Simulation summary

anatase TiO2 with 2 Al for Ti and 2 interstitial Li in 8 formula units, lowest arrangement found, stress-free, space group P-4m2 / DD-PBE0 on r²SCAN+rVV10 geometries (remark: not checked against measurements) / computed bandgap energy 3.49 eV
tetragonal (P42/nmc) Hf0.5Zr0.5O2 with Ge on 6.25% of the cation sites, clamped to the polar phase's (001) plane at +2% biaxial strain, in its own lowest orientation, one quasi-random Hf15Zr15Ge2O64 cell / HSE06 on r²SCAN+rVV10 geometries (remark: not checked against measurements; the tetragonal cell is distorted, and is tetragonal only on average) / computed bandgap energy (counting any defect levels) 5.85 eV
Sc-doped polar orthorhombic ZrO2 (Pca2₁) with Sc on 6.25% of cation sites and charge-compensating vacancies on 1.56% of O sites, clamped to the polar phase's (001) plane at -3% biaxial strain, in its own lowest orientation, one quasi-random Zr30Sc2O63 cell / HSE06 on r²SCAN+rVV10 geometries (remark: not checked against measurements) / computed bandgap energy (counting any defect levels) 4.96 eV
tetragonal (P42/nmc) ZrO2 co-doped with 6.25 at.% Ba and 6.25 at.% Mo (cation basis), stress-free, one quasi-random Zr28Ba2Mo2O64 cell / DFT-PBEsol (remark: not checked against measurements; the tetragonal cell is distorted, and is tetragonal only on average) / computed bandgap energy (counting any defect levels) 2.26 eV